First-principles data

According to r2SCAN, Co substituting for Ni at the Σ5 (210)[001] symmetric tilt grain boundary in fluorite NiSi2 (solute swapped for a Ni atom 1.6 Å from the plane of the boundary, one per 1.30 nm² of boundary area) (remark: not checked against measurements) has an energy change on moving the solute from a substitutional site in bulk NiSi2 to the segregation site of 0.39 eV.

According to r2SCAN, P on the Ni sublattice at the coincidence-matched interface of Si-terminated NiSi2(111) and N-terminated TiN(111) (interfacial solute density of one atom per 0.88 nm², 7:12 surface cells in coincidence at 10.9°, TiN side strained by -2.8% and -2.8%) (remark: not checked against measurements; an idealized interface, with no sites tried inside the TiN) has an E_seg at the most stable segregation site, relative to a substitutional site in bulk NiSi2 (negative if bound) of -2.57 eV.